Calculated properties

According to r2SCAN+rVV10, 1,3-dimethylimidazol-2-ylidene adsorbed on α-cristobalite SiO2(101) with 4.9 single silanols per nm² (coverage 0.61 per nm², reacted: C5H9N2 (with H from the surface, unbound)) has a shortest bond from adsorbate C to surface H of 1.09 angstrom.

According to r2SCAN+rVV10, CF2/Si0.5Ge0.5(100) with OH bonded to the dimer Si and H bonded to the dimer Ge, alternating from side to side along the row (coverage 0.82 × 10¹⁴ cm⁻², molecular state) (remark: one random arrangement of the alloy; at best metastable, as a reacted form is lower in r2SCAN+rVV10) has a shortest bond from adsorbate C to surface H of 1.23 angstrom, a shortest O-H···F hydrogen bond length, from surface H to acceptor F of 1.97 angstrom and a largest C-F bond length change, adsorbed minus free molecule of 0.078 angstrom.